Calculated properties

According to binary-encounter-Bethe (BEB) theory on G0W0 levels//ωB97X-D3(BJ), gaseous CaS (name: calcium monosulfide) (remark: not checked against measurements) has a total electron-impact ionization cross section at 8 eV of 1.98 Å², a total electron-impact ionization cross section at 10 eV of 4.82 Å², a total electron-impact ionization cross section at 12 eV of 7.06 Å², a total electron-impact ionization cross section at 15 eV of 9.42 Å², a total electron-impact ionization cross section at 20 eV of 11.8 Å² and a total electron-impact ionization cross section at 30 eV of 13.8 Å².
According to binary-encounter-Bethe (BEB) theory on G0W0 levels//ωB97X-D3(BJ), gaseous Rh(C2H4)2 (name: bis(ethylene)rhodium) (remark: not checked against measurements) has a total electron-impact ionization cross section at 8 eV of 0.296 Å², a total electron-impact ionization cross section at 10 eV of 1.50 Å², a total electron-impact ionization cross section at 12 eV of 3.02 Å², a total electron-impact ionization cross section at 15 eV of 5.54 Å², a total electron-impact ionization cross section at 20 eV of 9.79 Å² and a total electron-impact ionization cross section at 30 eV of 15.5 Å².
According to binary-encounter-Bethe (BEB) theory on G0W0 levels//ωB97X-D3(BJ), gaseous Ru(C6H6)(chd) (name: (benzene)(1,3-cyclohexadiene)ruthenium) (remark: not checked against measurements) has a total electron-impact ionization cross section at 8 eV of 0.535 Å², a total electron-impact ionization cross section at 10 eV of 2.42 Å², a total electron-impact ionization cross section at 12 eV of 4.81 Å², a total electron-impact ionization cross section at 15 eV of 9.50 Å², a total electron-impact ionization cross section at 20 eV of 17.7 Å² and a total electron-impact ionization cross section at 30 eV of 29.1 Å².
At the binary-encounter-Bethe (BEB) theory on G0W0 levels//ωB97X-D3(BJ) level, gaseous AlMe(acac) (name: (acetylacetonato)(methyl)aluminium) (remark: not checked against measurements) shows a total electron-impact ionization cross section at 8 eV of 0.436 Å², a total electron-impact ionization cross section at 10 eV of 0.993 Å², a total electron-impact ionization cross section at 12 eV of 1.93 Å², a total electron-impact ionization cross section at 15 eV of 3.95 Å², a total electron-impact ionization cross section at 20 eV of 8.55 Å² and a total electron-impact ionization cross section at 30 eV of 15.3 Å².
According to binary-encounter-Bethe (BEB) theory on G0W0 levels//ωB97X-D3(BJ), gaseous Mo(NtBu)Me (name: (tert-butylimido)(methyl)molybdenum) (remark: not checked against measurements) has a total electron-impact ionization cross section at 8 eV of 0.0759 Å², a total electron-impact ionization cross section at 10 eV of 0.817 Å², a total electron-impact ionization cross section at 12 eV of 2.10 Å², a total electron-impact ionization cross section at 15 eV of 4.93 Å², a total electron-impact ionization cross section at 20 eV of 10.4 Å² and a total electron-impact ionization cross section at 30 eV of 17.6 Å².
According to binary-encounter-Bethe (BEB) theory on G0W0 levels//ωB97X-D3(BJ), gaseous Ni(CO)3(PMe3) (name: tricarbonyl(trimethylphosphine)nickel) (remark: not checked against measurements) has a total electron-impact ionization cross section at 8 eV of 0.0877 Å², a total electron-impact ionization cross section at 10 eV of 0.692 Å², a total electron-impact ionization cross section at 12 eV of 1.42 Å², a total electron-impact ionization cross section at 15 eV of 2.98 Å², a total electron-impact ionization cross section at 20 eV of 8.01 Å² and a total electron-impact ionization cross section at 30 eV of 16.1 Å².
According to binary-encounter-Bethe (BEB) theory on G0W0 levels//ωB97X-D3(BJ), gaseous AlMe(OiPr) (name: isopropoxo(methyl)aluminium) (remark: not checked against measurements) has a total electron-impact ionization cross section at 8 eV of 0.0788 Å², a total electron-impact ionization cross section at 10 eV of 0.435 Å², a total electron-impact ionization cross section at 12 eV of 1.05 Å², a total electron-impact ionization cross section at 15 eV of 2.83 Å², a total electron-impact ionization cross section at 20 eV of 6.77 Å² and a total electron-impact ionization cross section at 30 eV of 12.2 Å².
According to binary-encounter-Bethe (BEB) theory on G0W0 levels//ωB97X-D3(BJ), gaseous SiH2(NHMe2) (name: (dimethylamine)dihydridosilicon) (remark: not checked against measurements) has a total electron-impact ionization cross section at 8 eV of 0.251 Å², a total electron-impact ionization cross section at 10 eV of 1.15 Å², a total electron-impact ionization cross section at 12 eV of 2.13 Å², a total electron-impact ionization cross section at 15 eV of 3.72 Å², a total electron-impact ionization cross section at 20 eV of 6.74 Å² and a total electron-impact ionization cross section at 30 eV of 10.8 Å².
According to binary-encounter-Bethe (BEB) theory on G0W0 levels//ωB97X-D3(BJ), gaseous LuH (name: lutetium monohydride) (remark: not checked against measurements) has a total electron-impact ionization cross section at 8 eV of 0.571 Å², a total electron-impact ionization cross section at 10 eV of 1.36 Å², a total electron-impact ionization cross section at 12 eV of 2.25 Å², a total electron-impact ionization cross section at 15 eV of 3.35 Å², a total electron-impact ionization cross section at 20 eV of 4.59 Å² and a total electron-impact ionization cross section at 30 eV of 5.82 Å².
According to binary-encounter-Bethe (BEB) theory on G0W0 levels//ωB97X-D3(BJ), gaseous CoCp(CO)2 (name: dicarbonyl(cyclopentadienyl)cobalt) (remark: not checked against measurements) has a total electron-impact ionization cross section at 8 eV of 0.0848 Å², a total electron-impact ionization cross section at 10 eV of 0.592 Å², a total electron-impact ionization cross section at 12 eV of 1.46 Å², a total electron-impact ionization cross section at 15 eV of 2.99 Å², a total electron-impact ionization cross section at 20 eV of 6.90 Å² and a total electron-impact ionization cross section at 30 eV of 13.4 Å².